Simulation summary

Formula, Symmetry, System, Functional, Remark, Result
the reaction cyclo[C(CH2CH3)(SiI3)CHCHCHCH]* → cyclo[C(CH2CH3)(SiI2)CHCHCHCH]* + I* on Si-terminated IrSi(011) (axes b < a < c), -, -, harmonic transition-state theory on r²SCAN+rVV10//rev-vdW-DF2, the same calculation in rev-vdW-DF2 missed its lab check on barriers, "lg(k_fwd/s⁻¹) at 200 °C 0.3; lg(k_fwd/s⁻¹) at 300 °C 2.7; lg(k_fwd/s⁻¹) at 400 °C 4.4; 300 °C reverse rate constant per site at unit coverages, log10(k/s⁻¹) -19.2; log10 of the reactive sticking probability at 300 °C 0.0"
TiC, "Fm3̄m, #225", platinum-on-titanium substitution (PtTi), r²SCAN, not checked against measurements, "E_sol(Pt), μ_Pt = E_bulk(Pt), μ_Ti = E_bulk(Ti) 4.71 eV"
the gas-phase reaction WO2F → WOF + O, -, -, RPBE//PBE0-D3(BJ), not checked against measurements, ΔH_298K of reaction 700.0 kJ/mol
vacancy of Pb at the head-to-tail 90° domain wall on (101) in tetragonal PbTiO3, -, "charge -2, defect at (0, 0, 0) of the non-polar parent's cell, one defect per 89 Å² of wall", r²SCAN+rVV10, not checked against measurements; a lower bound, energy barrier for moving the defect-free domain wall over the same wall area 0.043 eV
interstitial F in amorphous Ga-Zn oxide (Ga:Zn = 1:2), -, "at a site where it rests at charge -1 as a fluoride ion, with F bonded to Zn at 1.98 Å, Zn at 2.09 Å, Zn at 2.13 Å, Fermi level at the conduction band minimum, against ½F2", HSE06 (relaxed in HSE06), a learned potential made the glass; not checked against measurements; one site in one model; includes a lasting rearrangement of the glass, energy of formation for charge state -1 -3.58 eV
H-covered Ge(111), -, "band of the symmetric As-H stretch of AsH2 bonded to Ge (one mode per cell) at the reacting site after the step AsH3(g) + H* → AsH2* + H2(g) (at a surface Ge atom), 1.2 nm² cell", rev-vdW-DF2, not checked against measurements; the product may have lower forms, I_IR per cell (E ⊥ surface) 1.4 km/mol
organosilicate glass (SiCOH) with two methyl groups to three Si (modelled as Si27C18O45H54), -, "reaction Si-O + HBr → Si-Br + H-O of one molecule with one Si-O bond, at one 1.62 Å bond picked as typical, with the attacked Si bonded to 4 O, and the leaving O to 2 Si at an angle of 139° to the bond", rev-vdW-DF2 on r²SCAN+rVV10 geometries, "barely checked against measurements; the glass is a bond-switching model; probably about 0.2 eV too low, to judge by coupled cluster on molecules", E_TS (vs. free gas + empty glass) 1.17 eV; transition-state energy above the molecule's lowest state beside the bond 1.54 eV
the gas-phase dissociation PtOF2 → PtOF + F, -, -, B2GP-PLYP-D3(BJ)//ωB97X-D3(BJ), not checked against measurements; a ground state's spin is unsure, BDE at 0 K 2.57 eV